Computed values

- ordered Hf₀.₅Zr₀.₅O₂ in Pc, Ta-for-Hf substitution (TaHf), polar orthorhombic phase, Hf and Zr in alternate (001) planes, charge -1, spin 1, about C1 symmetry, nucleus: Ta with 7 O at 2.11 to 2.30 Å, part of the defect and with the most spin: HSE06 (remark: transition-metal guests' couplings missed their lab check; much of the isotropic part may be the PAW potential's error; the PAW potential made test molecules' isotropic parts too large; the orbital term is left out, and may be large; the isotropic part lacks core polarization; in a test radical the isotropic part was over 25% off the all-electron value) ¹⁸¹Ta hyperfine matrix eigenvalue with the smallest absolute value -402 MHz, principal ¹⁸¹Ta HFCC (second largest in magnitude) -442 MHz, ¹⁸¹Ta hyperfine tensor principal value of largest magnitude -455 MHz
- wurtzite AlN in P6₃mc, Ta-for-Al substitution (TaAl), charge 0, spin 1, about C3v symmetry, nucleus: Ta with 5 N at 2.04 to 2.65 Å, part of the defect and with the most spin: HSE06 (remark: transition-metal guests' couplings missed their lab check; much of the isotropic part may be the PAW potential's error; the PAW potential made test molecules' isotropic parts too large; the orbital term is left out, and may be large; the isotropic part lacks core polarization; in a test radical the isotropic part was over 25% off the all-electron value) ¹⁸¹Ta hyperfine matrix eigenvalue with the smallest absolute value -268 MHz, principal ¹⁸¹Ta HFCC (second largest in magnitude) -343 MHz, ¹⁸¹Ta hyperfine tensor principal value of largest magnitude -343 MHz